Crystal & Space group & System & Method & Remark & Result \\
\hline
ScSbSe2 & P2_1/m & - & r²SCAN+rVV10 & - & formation energy per atom -1.25 eV atom⁻¹ \\
germanium(II) oxide & Pca2_1 & - & r²SCAN+rVV10 & - & atomic volume 15.8 Å3/atom \\
V2ReMn & Fm-3m & double counting: fixed, bands: r2scan, kelvin: 600 & r²SCAN+DMFT at 600 K with a fixed double counting, paramagnetic & - & charge gap of the paramagnetic DMFT solution 0.0 eV; DMFT quasiparticle mass enhancement m*/m_b 1.16; electronic specific heat coefficient γ per formula unit from dynamical mean-field theory 3.6 mJ/(mol K²); long-time local moment from DMFT 0.07 Bohr magnetons; maximum root-mean-square z component of the instantaneous local moment in DMFT 1.90 Bohr magnetons \\
Ba3Tc2O7 & I4/mmm & - & r²SCAN & - & formation energy per atom -2.51 eV atom⁻¹ \\
Y2TiO2N2 & R3m & - & r²SCAN & - & ρ 5.14 g/cc; signed distance to the hull of all other phases (positive above) 115 meV atom⁻¹; E_coh per atom 6.71 eV atom⁻¹ \\
NaCoTaO4 & P2_1/c & - & r²SCAN+U & - & calculated bandgap 2.73 eV \\
Mg19SiN10S2 & P6_3/mmc & - & r²SCAN & - & formation energy per atom -0.90 eV atom⁻¹ \\
VCr3Ru4Pt3Be3 & Pmm2 & - & r²SCAN & - & B_0 213 GPa \\
Mn2Pd (211) & Fd-3m & - & r²SCAN & perhaps lowered by a distortion & surface energy 0.38 J m⁻² \\
K2MoO3(O2) & P1 & ISPIN = 1 & r²SCAN+rVV10 & - & ρ 3.30 g/cc; E_coh per atom 4.66 eV atom⁻¹ \\
Ag3Sn6As & P2_1/m & ISPIN = 1 & r²SCAN & - & atomic volume 28.4 Å3/atom \\
TaCo2As3 & Pmn21 & - & r²SCAN+rVV10 & - & formation energy per atom -0.35 eV atom⁻¹ \\
AlF & P1 & - & r²SCAN & - & calculated bandgap 0.00 eV \\
BaTi2PdAs4 & Pmmn & - & r²SCAN & - & ρ 6.10 g/cc; signed distance to the hull of all other phases (positive above) 101 meV atom⁻¹; E_coh per atom 4.26 eV atom⁻¹; electronic density of states at the Fermi level N(E_F) 0.25 per eV per atom \\
La2SiO4 & Pc & - & r²SCAN & - & formation energy per atom -3.33 eV atom⁻¹ \\
AgInS2 & P21/m & - & r²SCAN & - & net magnetic moment μ 0.00 Bohr magnetons per atom \\
LaScHfO5 & Pna2_1 & - & r²SCAN & - & formation energy per atom -3.59 eV atom⁻¹ \\
Pd5Te & C2/m & - & linear response in r²SCAN & - & electron-phonon coupling constant λ (r2SCAN) 0.28 \\
CaBi(PO4)Cl2 & P2_1 & - & r²SCAN+rVV10 & - & net magnetic moment μ 0.00 Bohr magnetons per atom \\
La2Cu2O5 & Pbam & - & r²SCAN+U & - & calculated min. direct gap 1.57 eV \\
CuSO4·5H2O & P-1 & (111) surface & r²SCAN+rVV10 & - & surface energy 0.40 J m⁻² \\
MnFeGa2 & P-1 & - & r²SCAN & - & largest local moment 3.88 Bohr magnetons; saturation magnetisation μ_0M_s 1.05 T; magnitude of the spin polarization at the Fermi level 28 %; energy gain of the FM state over the most stable alternative spin configuration 11 meV per magnetic atom \\
MgFeSiO4 & Pnma & - & PBEsol+DMFT at 600 K, paramagnetic & - & maximum root-mean-square z component of the instantaneous local moment in DMFT 3.90 Bohr magnetons; largest long-time local moment (z component, paramagnetic DMFT) 3.88 Bohr magnetons; paramagnetic bandgap E_g calculated with DMFT 3.9 eV \\
LiAgGeO2 & Iba2 & - & r²SCAN & - & net magnetic moment μ 0.00 Bohr magnetons per atom \\